Relaxed structures from a DFT study of interstitial B in BN (F-43m)

They can include metastable forms, forms that only their symmetry keeps from distorting, and reference structures, such as a clean host or a free molecule. Many lattices were held, and may come from another functional. Learned potentials proposed many of the starting structures, and made any amorphous part.

A supercell with the defect (49 B and 48 N atoms, charge +1), relaxed in r2SCAN:
97
Lattice="7.2196 -3.6098 3.6098 7.2196 -1.8049 -5.4147 0 9.0245 -1.8049" pbc="T T T"
B 7.278 5.422 -5.516
B 5.415 7.285 -5.526
B 7.212 1.801 -5.418
B 9.006 3.613 -5.405
N 6.378 4.469 -4.719
N 4.448 6.395 -4.749
N 8.124 -0.902 -4.516
N 6.317 0.908 -4.511
N 9.913 0.895 -4.515
N 8.097 2.712 -4.514
N 11.725 2.708 -4.513
N 9.909 4.522 -4.509
N 8.108 6.309 -4.518
B 5.397 5.432 -4.324
B 10.814 -3.592 -3.588
B 9.02 -1.801 -3.613
B 7.22 -0.001 -3.613
B 10.813 -0.015 -3.633
B 5.415 1.809 -3.607
B 8.995 1.803 -3.629
B 12.635 1.8 -3.642
B 3.61 3.606 -3.587
B 7.21 3.612 -3.617
B 10.812 3.623 -3.631
B 9.013 5.421 -3.607
B 3.615 7.221 -3.642
B 5.4 5.401 -2.901
N 11.716 0.887 -2.757
N 9.884 2.71 -2.754
N 13.554 2.723 -2.763
N 11.728 -2.688 -2.706
N 6.307 -0.918 -2.716
N 9.922 -0.904 -2.709
N 13.539 -0.927 -2.738
N 4.515 0.902 -2.709
N 8.117 0.9 -2.708
N 2.713 2.707 -2.699
N 6.305 2.721 -2.699
N 8.104 4.527 -2.703
N 2.742 6.303 -2.721
N 4.451 4.433 -2.48
N 6.382 6.364 -2.504
B 12.629 -0.051 -1.893
B 10.767 1.804 -1.91
B 12.631 -3.582 -1.823
B 7.221 -1.805 -1.798
B 10.822 -1.796 -1.803
B 5.417 -0.005 -1.81
B 9.025 -0.004 -1.807
B 3.614 1.791 -1.793
B 7.222 1.802 -1.803
B 1.798 3.608 -1.797
B 9.013 3.608 -1.814
B 1.834 7.221 -1.825
B 5.416 3.544 -1.697
B 3.554 5.414 -1.708
B 7.278 5.413 -1.707
N 11.729 -4.47 -0.953
N 9.923 -2.698 -0.902
N 4.528 -0.922 -0.91
N 8.125 -0.905 -0.902
N 11.744 -0.885 -0.899
N 2.72 0.894 -0.895
N 6.321 0.895 -0.905
N 9.948 0.912 -0.907
N 0.905 2.707 -0.897
N 4.512 2.664 -0.854
N 8.131 2.703 -0.903
N 2.673 4.509 -0.86
N 6.336 4.496 -0.85
N 9.933 4.513 -0.915
N 0.94 6.316 -0.947
N 4.498 6.333 -0.856
B 10.829 -3.597 -0.012
B 9.032 -1.804 0.01
B 3.612 -0.007 -0.001
B 7.224 0.004 -0.001
B 1.805 1.802 -0.001
B 5.415 1.776 0.016
B 9.038 1.802 -0.007
B 3.596 3.597 0.02
B 7.239 3.596 0.02
B 5.416 5.419 0.029
B 5.412 -1.753 0.084
N 8.162 -2.705 0.942
N 2.711 -0.902 0.902
N 6.323 -0.878 0.928
N 4.512 0.884 0.901
N 8.135 0.898 0.893
N 6.327 2.693 0.902
N 8.148 4.509 0.899
B 9.049 -3.61 1.817
B 7.229 -1.796 1.82
B 5.412 0.001 1.803
B 7.232 1.796 1.785
N 6.325 -2.694 2.704
B 7.237 -3.599 3.585

A supercell with the defect (49 B and 48 N atoms, charge +1), relaxed in HSE06:
97
Lattice="7.2196 -3.6098 3.6098 7.2196 -1.8049 -5.4147 0 9.0245 -1.8049" pbc="T T T"
B 7.278 5.422 -5.516
B 5.416 7.285 -5.526
B 7.212 1.801 -5.419
B 9.006 3.613 -5.404
N 6.38 4.467 -4.719
N 4.447 6.397 -4.748
N 8.124 -0.902 -4.516
N 6.316 0.908 -4.511
N 9.913 0.895 -4.514
N 8.097 2.712 -4.515
N 11.725 2.708 -4.513
N 9.909 4.522 -4.51
N 8.109 6.309 -4.518
B 5.397 5.431 -4.327
B 10.814 -3.592 -3.588
B 9.02 -1.801 -3.613
B 7.22 -0.001 -3.613
B 10.813 -0.015 -3.633
B 5.414 1.809 -3.607
B 8.995 1.803 -3.629
B 12.635 1.801 -3.641
B 3.611 3.607 -3.587
B 7.209 3.613 -3.618
B 10.812 3.623 -3.631
B 9.014 5.422 -3.607
B 3.616 7.221 -3.643
B 5.4 5.402 -2.897
N 11.717 0.887 -2.756
N 9.884 2.711 -2.754
N 13.554 2.722 -2.762
N 11.728 -2.688 -2.706
N 6.307 -0.917 -2.716
N 9.922 -0.903 -2.709
N 13.54 -0.927 -2.739
N 4.514 0.902 -2.709
N 8.117 0.9 -2.708
N 2.713 2.706 -2.699
N 6.305 2.721 -2.699
N 8.104 4.527 -2.703
N 2.741 6.303 -2.721
N 4.45 4.431 -2.48
N 6.383 6.365 -2.504
B 12.629 -0.051 -1.893
B 10.767 1.803 -1.909
B 12.632 -3.582 -1.823
B 7.22 -1.806 -1.796
B 10.823 -1.795 -1.803
B 5.417 -0.005 -1.81
B 9.025 -0.003 -1.806
B 3.614 1.792 -1.793
B 7.222 1.802 -1.804
B 1.799 3.608 -1.797
B 9.013 3.609 -1.815
B 1.834 7.221 -1.825
B 5.417 3.544 -1.697
B 3.554 5.415 -1.708
B 7.278 5.412 -1.707
N 11.728 -4.469 -0.953
N 9.923 -2.698 -0.902
N 4.528 -0.921 -0.91
N 8.125 -0.905 -0.901
N 11.744 -0.885 -0.899
N 2.72 0.894 -0.895
N 6.321 0.895 -0.905
N 9.947 0.912 -0.907
N 0.905 2.707 -0.897
N 4.512 2.664 -0.854
N 8.13 2.703 -0.903
N 2.673 4.508 -0.86
N 6.335 4.497 -0.852
N 9.932 4.513 -0.915
N 0.94 6.316 -0.947
N 4.499 6.332 -0.857
B 10.829 -3.597 -0.012
B 9.032 -1.803 0.01
B 3.612 -0.008 -0.001
B 7.224 0.004 -0.001
B 1.805 1.801 -0.001
B 5.415 1.776 0.016
B 9.037 1.802 -0.007
B 3.596 3.597 0.019
B 7.239 3.596 0.02
B 5.416 5.419 0.028
B 5.411 -1.753 0.084
N 8.162 -2.705 0.943
N 2.711 -0.902 0.902
N 6.323 -0.878 0.928
N 4.512 0.884 0.901
N 8.135 0.898 0.893
N 6.327 2.693 0.901
N 8.147 4.509 0.899
B 9.049 -3.611 1.817
B 7.229 -1.796 1.819
B 5.412 0 1.803
B 7.232 1.795 1.786
N 6.325 -2.695 2.704
B 7.237 -3.599 3.585

A supercell with the defect (49 B and 48 N atoms, charge +1), relaxed in PBEsol:
97
Lattice="7.2196 -3.6098 3.6098 7.2196 -1.8049 -5.4147 0 9.0245 -1.8049" pbc="T T T"
B 7.279 5.424 -5.514
B 5.417 7.287 -5.526
B 7.213 1.801 -5.418
B 9.005 3.613 -5.404
N 6.385 4.466 -4.714
N 4.444 6.404 -4.747
N 8.124 -0.902 -4.516
N 6.317 0.908 -4.511
N 9.913 0.895 -4.513
N 8.097 2.712 -4.514
N 11.725 2.707 -4.513
N 9.909 4.522 -4.51
N 8.11 6.31 -4.519
B 5.395 5.434 -4.33
B 10.814 -3.592 -3.589
B 9.021 -1.801 -3.613
B 7.22 -0.001 -3.613
B 10.813 -0.016 -3.632
B 5.415 1.808 -3.606
B 8.994 1.803 -3.629
B 12.636 1.801 -3.64
B 3.611 3.606 -3.586
B 7.209 3.614 -3.616
B 10.813 3.623 -3.631
B 9.014 5.422 -3.607
B 3.616 7.221 -3.643
B 5.396 5.398 -2.896
N 11.718 0.888 -2.754
N 9.884 2.712 -2.754
N 13.553 2.722 -2.761
N 11.729 -2.688 -2.707
N 6.307 -0.917 -2.717
N 9.923 -0.903 -2.709
N 13.541 -0.927 -2.738
N 4.514 0.902 -2.709
N 8.117 0.9 -2.707
N 2.711 2.705 -2.699
N 6.305 2.72 -2.698
N 8.105 4.527 -2.703
N 2.742 6.303 -2.722
N 4.445 4.424 -2.481
N 6.386 6.367 -2.511
B 12.628 -0.05 -1.89
B 10.767 1.803 -1.907
B 12.633 -3.581 -1.824
B 7.219 -1.806 -1.799
B 10.823 -1.795 -1.802
B 5.417 -0.004 -1.81
B 9.025 -0.003 -1.806
B 3.613 1.791 -1.793
B 7.222 1.802 -1.803
B 1.798 3.607 -1.797
B 9.013 3.609 -1.815
B 1.835 7.221 -1.826
B 5.417 3.542 -1.697
B 3.553 5.415 -1.71
B 7.278 5.411 -1.709
N 11.728 -4.468 -0.955
N 9.923 -2.698 -0.903
N 4.527 -0.921 -0.911
N 8.125 -0.905 -0.902
N 11.744 -0.885 -0.899
N 2.72 0.894 -0.894
N 6.321 0.895 -0.905
N 9.948 0.912 -0.906
N 0.905 2.707 -0.897
N 4.511 2.662 -0.853
N 8.131 2.703 -0.903
N 2.672 4.507 -0.859
N 6.334 4.497 -0.853
N 9.931 4.514 -0.915
N 0.942 6.316 -0.948
N 4.5 6.331 -0.859
B 10.828 -3.597 -0.013
B 9.031 -1.803 0.009
B 3.612 -0.008 -0.001
B 7.224 0.003 -0.002
B 1.805 1.801 -0.001
B 5.416 1.776 0.018
B 9.037 1.802 -0.007
B 3.596 3.597 0.019
B 7.239 3.596 0.02
B 5.416 5.418 0.027
B 5.41 -1.753 0.081
N 8.162 -2.704 0.942
N 2.711 -0.902 0.902
N 6.324 -0.878 0.927
N 4.512 0.884 0.902
N 8.136 0.898 0.893
N 6.327 2.693 0.902
N 8.147 4.509 0.898
B 9.049 -3.611 1.817
B 7.229 -1.796 1.818
B 5.411 0 1.804
B 7.232 1.795 1.787
N 6.325 -2.695 2.703
B 7.238 -3.598 3.585

A supercell with the defect (49 B and 48 N atoms, charge +1), relaxed in RPBE:
97
Lattice="7.2196 -3.6098 3.6098 7.2196 -1.8049 -5.4147 0 9.0245 -1.8049" pbc="T T T"
B 7.279 5.423 -5.514
B 5.417 7.286 -5.525
B 7.213 1.801 -5.418
B 9.005 3.613 -5.404
N 6.384 4.464 -4.715
N 4.443 6.402 -4.746
N 8.124 -0.902 -4.515
N 6.317 0.907 -4.511
N 9.913 0.895 -4.514
N 8.097 2.712 -4.514
N 11.725 2.708 -4.513
N 9.909 4.522 -4.51
N 8.109 6.31 -4.518
B 5.396 5.432 -4.328
B 10.814 -3.592 -3.589
B 9.02 -1.801 -3.613
B 7.219 -0.001 -3.612
B 10.813 -0.016 -3.632
B 5.415 1.809 -3.607
B 8.994 1.803 -3.629
B 12.636 1.801 -3.64
B 3.611 3.607 -3.588
B 7.209 3.614 -3.616
B 10.813 3.623 -3.63
B 9.014 5.422 -3.607
B 3.616 7.221 -3.642
B 5.399 5.401 -2.897
N 11.718 0.888 -2.755
N 9.883 2.711 -2.754
N 13.553 2.722 -2.761
N 11.728 -2.688 -2.706
N 6.307 -0.917 -2.716
N 9.922 -0.903 -2.709
N 13.541 -0.927 -2.738
N 4.514 0.902 -2.709
N 8.117 0.9 -2.707
N 2.712 2.706 -2.699
N 6.305 2.721 -2.699
N 8.104 4.527 -2.704
N 2.742 6.303 -2.722
N 4.446 4.426 -2.483
N 6.387 6.369 -2.509
B 12.628 -0.051 -1.891
B 10.767 1.803 -1.907
B 12.633 -3.582 -1.824
B 7.219 -1.806 -1.798
B 10.823 -1.795 -1.802
B 5.417 -0.005 -1.81
B 9.025 -0.003 -1.806
B 3.613 1.792 -1.794
B 7.221 1.802 -1.804
B 1.799 3.607 -1.797
B 9.013 3.609 -1.815
B 1.834 7.221 -1.826
B 5.417 3.543 -1.698
B 3.553 5.415 -1.71
B 7.278 5.411 -1.709
N 11.728 -4.469 -0.954
N 9.923 -2.698 -0.903
N 4.527 -0.921 -0.91
N 8.125 -0.905 -0.902
N 11.744 -0.885 -0.899
N 2.72 0.894 -0.895
N 6.321 0.895 -0.905
N 9.948 0.911 -0.907
N 0.905 2.707 -0.897
N 4.511 2.663 -0.854
N 8.13 2.703 -0.904
N 2.672 4.507 -0.86
N 6.334 4.497 -0.853
N 9.932 4.514 -0.915
N 0.941 6.316 -0.948
N 4.499 6.331 -0.859
B 10.828 -3.597 -0.012
B 9.032 -1.803 0.009
B 3.612 -0.008 -0.001
B 7.224 0.004 -0.001
B 1.805 1.801 -0.001
B 5.416 1.776 0.017
B 9.038 1.802 -0.007
B 3.596 3.597 0.019
B 7.239 3.596 0.02
B 5.416 5.419 0.027
B 5.41 -1.753 0.081
N 8.162 -2.704 0.943
N 2.711 -0.902 0.902
N 6.324 -0.878 0.928
N 4.512 0.884 0.902
N 8.136 0.898 0.893
N 6.327 2.693 0.902
N 8.147 4.509 0.898
B 9.049 -3.611 1.817
B 7.229 -1.796 1.818
B 5.411 0 1.804
B 7.232 1.795 1.787
N 6.325 -2.695 2.704
B 7.238 -3.599 3.585
